- monoclinic CuV₃(PO₄)₄ (space group Pm): r2SCAN+U shifted to the HSE06 gap 589 nm refractive index for polarization 8° off the c-axis 1.78, n (E ∥ b, λ = 589 nm) 1.93, 589 nm index of refraction with vibration direction approximately normal to (100) 2.00
- rhombohedral Cs₃K₂CuP₂ (space group R3̄m): r2SCAN+rVV10 me* in the ab plane 0.60 m_0, me*[001] 0.42 m_0
- arsenopyrite-type FeAsSe: r2SCAN electric field gradient Vzz at Fe -5.51 ×10²¹ V/m², asymmetry parameter η of the Fe EFG tensor 0.28, electric field gradient Vzz at As 24.1 ×10²¹ V/m², asymmetry parameter η of the As EFG tensor 0.28, absolute value of the nuclear quadrupole coupling constant of arsenic 182 MHz, highest zero-field quadrupole resonance frequency of the As nuclei 92.0 MHz
- tetragonal Li₂TiIr₂ZnGa₂ (space group P4̄m2): r2SCAN average QTAIM charge of Li 0.84 e, average QTAIM charge of Ti 1.43 e, average QTAIM charge of Ir -1.81 e, average QTAIM charge of Zn 0.20 e, average QTAIM charge of Ga 0.16 e